r2SCAN+D3(BJ) run on VPtSSe3 in Cm finished: volume = 20 Å³/atom